DFT results

crystal & space group & method & surface energy γ (RPA) [J/m^2] \\
\hline
tetragonal Al$_{2}$GaHf & I4/mmm & RPA on RPBE's orbitals, for r2SCAN's lowest face & 1.71 \\
Ruddlesden–Popper Sn$_{2}$Ba$_{3}$O$_{7}$ & - & RPA on RPBE's orbitals, for r2SCAN's lowest face & 0.63 \\
tetragonal Al$_{2}$Rh & I4/mmm & RPA on RPBE's orbitals, for r2SCAN's lowest face & 1.31 \\